Computed values

| formula | space group | case | method | result |
|---|---|---|---|---|
| hexagonal NaBC | P-6m2, #187 | - | HSE06 | calculated energy band gap 0.95 eV |
| orthorhombic SnAlCuSe<sub>4</sub> | Imma, #74 | neutral Cu self-interstitial (Cu<sub>i</sub>), pure-element reservoirs, 28-atom supercell | PBEsol | defect formation energy 0.36 eV |